DFT results

## surface reaction CF2C(O)CHC(CF2)O_ads → CF2C(O)CHC(CF)O_ads + F_ads on single-crystal Cu(111)
harmonic transition-state theory on rev-vdW-DF2 results
remark: this method missed its lab check on barriers
decadic logarithm of the forward rate coefficient in s⁻¹ at 200 °C: 3.4
decadic logarithm of the forward rate coefficient in s⁻¹ at 300 °C: 5.2
decadic logarithm of the forward rate coefficient in s⁻¹ at 400 °C: 6.4
log10(k_rev/s⁻¹) at 300 °C, per site at unit coverages: 7.0

## reaction Ti(CH3C(CH3)O)* → Ti* + CH3C(CH3)O* on N/Ti-terminated TiN(100)
harmonic transition-state theory on rev-vdW-DF2 results
remark: this method missed its lab check on barriers
decadic logarithm of the forward rate coefficient in s⁻¹ at 200 °C: -4.8
decadic logarithm of the forward rate coefficient in s⁻¹ at 300 °C: -1.5
decadic logarithm of the forward rate coefficient in s⁻¹ at 400 °C: 0.6
log10(k_rev/s⁻¹) at 300 °C, per site at unit coverages: 13.1

## SiF2I2* → SiF2I* + I* on the Si-terminated tetragonal WSi2(112) surface
harmonic transition-state theory on RPBE//rev-vdW-DF2 results
remark: the reactant is unbound in this method, so this means little
decadic logarithm of the forward rate coefficient in s⁻¹ at 200 °C: 9.3
decadic logarithm of the forward rate coefficient in s⁻¹ at 300 °C: 9.9
decadic logarithm of the forward rate coefficient in s⁻¹ at 400 °C: 10.3

## bond scission of adsorbed SiF3CH3 that gives CH3* and SiF3* on the Si-terminated (10-12) surface of NbSi2
harmonic transition-state theory on optB88-vdW//rev-vdW-DF2 results
remark: the same calculation in rev-vdW-DF2 missed its lab check on barriers; the surface itself rearranges; a much lower path may exist; DFT didn't follow the whole path
decadic logarithm of the forward rate coefficient in s⁻¹ at 200 °C: -1.8
decadic logarithm of the forward rate coefficient in s⁻¹ at 300 °C: 0.4
decadic logarithm of the forward rate coefficient in s⁻¹ at 400 °C: 2.0
log10(k_rev/s⁻¹) at 300 °C, per site at unit coverages: -0.8
log₁₀ of the surface reaction probability per collision from the gas phase at 300 °C: -11.8

## step in which adsorbed W(CH3)Cl5 and adsorbed H react to give adsorbed WCl5 and adsorbed CH4 on W(110)
harmonic transition-state theory on r2SCAN+rVV10//rev-vdW-DF2 results
remark: the same calculation in rev-vdW-DF2 missed its lab check on barriers; the path may rise further; the barrier may be far too high, as the path may not begin at the reactant's lowest pose; only an estimate, as no saddle converged
log10 of the forward rate constant in s⁻¹ at 200 °C, per site at unit coverages: 10.1
log10 of the forward rate constant in s⁻¹ at 300 °C, per site at unit coverages: 10.7
log10 of the forward rate constant in s⁻¹ at 400 °C, per site at unit coverages: 11.1
log10(k_rev/s⁻¹) at 300 °C, per site at unit coverages: -12.5

## the reaction Mo(NH)F2* → MoF2* + NH* on Mo/N-terminated β-Mo2N(001)
harmonic transition-state theory on RPBE//rev-vdW-DF2 results
decadic logarithm of the forward rate coefficient in s⁻¹ at 200 °C: -0.3
decadic logarithm of the forward rate coefficient in s⁻¹ at 300 °C: 2.1
decadic logarithm of the forward rate coefficient in s⁻¹ at 400 °C: 3.8
log10(k_rev/s⁻¹) at 300 °C, per site at unit coverages: 5.9

## surface reaction TiBr4(ads) + H(ads) → TiBr3(ads) + HBr(ads) on γ-TiAl(110), Al-terminated
harmonic transition-state theory on r2SCAN+rVV10//rev-vdW-DF2 results
remark: the same calculation in rev-vdW-DF2 missed its lab check on barriers; only an estimate, as no saddle converged; the slab's lower magnetic state isn't used
log10 of the forward rate constant in s⁻¹ at 200 °C, per site at unit coverages: -8.8
log10 of the forward rate constant in s⁻¹ at 300 °C, per site at unit coverages: -4.7
log10 of the forward rate constant in s⁻¹ at 400 °C, per site at unit coverages: -1.8

## the reaction Al(N(CH3)2)Cl* → Al(N(CH3)2)* + Cl* on Al-terminated RuAl(100)
harmonic transition-state theory on optB88-vdW//rev-vdW-DF2 results
remark: the same calculation in rev-vdW-DF2 missed its lab check on barriers
decadic logarithm of the forward rate coefficient in s⁻¹ at 200 °C: 7.9
decadic logarithm of the forward rate coefficient in s⁻¹ at 300 °C: 8.7
decadic logarithm of the forward rate coefficient in s⁻¹ at 400 °C: 9.3
log10(k_rev/s⁻¹) at 300 °C, per site at unit coverages: 9.9

## RhSi(011) surface process RhF6* + H* → RhF5* + HF* (terminating layer Si, MnP-type crystal, axis order b < a < c)
harmonic transition-state theory on RPBE//rev-vdW-DF2 results
remark: only an estimate, as no saddle converged; further bonds break past the saddle
log10 of the forward rate constant in s⁻¹ at 200 °C, per site at unit coverages: -3.4
log10 of the forward rate constant in s⁻¹ at 300 °C, per site at unit coverages: -0.5
log10 of the forward rate constant in s⁻¹ at 400 °C, per site at unit coverages: 1.6
log10(k_rev/s⁻¹) at 300 °C, per site at unit coverages: -9.3

## the reaction CH2N(C)CH2* → CH2NC* + CH2* on Ni-terminated δ-Ni2Si(100) (axes b < a < c)
harmonic transition-state theory on optB88-vdW//rev-vdW-DF2 results
remark: the same calculation in rev-vdW-DF2 missed its lab check on barriers
decadic logarithm of the forward rate coefficient in s⁻¹ at 200 °C: 2.5
decadic logarithm of the forward rate coefficient in s⁻¹ at 300 °C: 4.5
decadic logarithm of the forward rate coefficient in s⁻¹ at 400 °C: 6.0
log10(k_rev/s⁻¹) at 300 °C, per site at unit coverages: -0.6

## reaction Ta(N(CH3)2)(NH)* → Ta(N(CH3)2)* + NH* on N-terminated ε-TaN(10-11)
harmonic transition-state theory on r2SCAN+rVV10//rev-vdW-DF2 results
remark: the same calculation in rev-vdW-DF2 missed its lab check on barriers; the saddle has no imaginary mode on a rigid slab
decadic logarithm of the forward rate coefficient in s⁻¹ at 200 °C: 4.1
decadic logarithm of the forward rate coefficient in s⁻¹ at 300 °C: 5.8
decadic logarithm of the forward rate coefficient in s⁻¹ at 400 °C: 7.0
log10(k_rev/s⁻¹) at 300 °C, per site at unit coverages: 7.5

## splitting of chemisorbed C2H5 into adsorbed CH3CH and a hydrogen adatom on Al-terminated Al3Ta(110)
harmonic transition-state theory on RPBE//rev-vdW-DF2 results
decadic logarithm of the forward rate coefficient in s⁻¹ at 200 °C: -6.4
decadic logarithm of the forward rate coefficient in s⁻¹ at 300 °C: -3.2
decadic logarithm of the forward rate coefficient in s⁻¹ at 400 °C: -0.9
log10(k_rev/s⁻¹) at 300 °C, per site at unit coverages: 3.0

## the reaction cyclo[C(CF3)CHC(CF3)OSiHO]* → SiHOC(CF3)(CHC(CF3)(O))* on Rh(111)
harmonic transition-state theory on optB88-vdW//rev-vdW-DF2 results
remark: the same calculation in rev-vdW-DF2 missed its lab check on barriers
decadic logarithm of the forward rate coefficient in s⁻¹ at 200 °C: 7.0
decadic logarithm of the forward rate coefficient in s⁻¹ at 300 °C: 8.1
decadic logarithm of the forward rate coefficient in s⁻¹ at 400 °C: 8.8
log10(k_rev/s⁻¹) at 300 °C: 11.7

## splitting of chemisorbed CH2NH2 into adsorbed CH2NH and a hydrogen adatom on Si-terminated Mo3Si(110)
harmonic transition-state theory on r2SCAN+rVV10//rev-vdW-DF2 results
remark: the same calculation in rev-vdW-DF2 missed its lab check on barriers
decadic logarithm of the forward rate coefficient in s⁻¹ at 200 °C: 0.3
decadic logarithm of the forward rate coefficient in s⁻¹ at 300 °C: 2.5
decadic logarithm of the forward rate coefficient in s⁻¹ at 400 °C: 4.0
log10(k_rev/s⁻¹) at 300 °C, per site at unit coverages: 5.8

## Mo(321)-mediated dissociation MoO((CH3)3CN)_ad → Mo((CH3)3CN)_ad + O_ad
harmonic transition-state theory on RPBE//rev-vdW-DF2 results
decadic logarithm of the forward rate coefficient in s⁻¹ at 200 °C: 6.7
decadic logarithm of the forward rate coefficient in s⁻¹ at 300 °C: 7.8
decadic logarithm of the forward rate coefficient in s⁻¹ at 400 °C: 8.6
log10(k_rev/s⁻¹) at 300 °C, per site at unit coverages: 5.8

## elementary step CH2CCHCCH* → CH2CCHC* + CH* on θ-CuAl2(001) with Al termination
harmonic transition-state theory on optB88-vdW//rev-vdW-DF2 results
remark: the same calculation in rev-vdW-DF2 missed its lab check on barriers
decadic logarithm of the forward rate coefficient in s⁻¹ at 200 °C: 1.5
decadic logarithm of the forward rate coefficient in s⁻¹ at 300 °C: 3.5
decadic logarithm of the forward rate coefficient in s⁻¹ at 400 °C: 5.0
log₁₀ of the surface reaction probability per collision from the gas phase at 300 °C: 0.0